{"compound": "NpEuP2", "space_group": "R-3m, No. 166", "method": "r²SCAN", "mean atomic volume [Å3/atom]": 24.7}
{"compound": "Pd4Ag3Ga", "space_group": "I4/mmm", "method": "r²SCAN", "reflectivity for light of wavelength 450 nm [%]": 54, "reflectivity for light of wavelength 550 nm [%]": 59, "reflectivity for light of wavelength 633 nm [%]": 62, "reflectivity for light of wavelength 650 nm [%]": 62}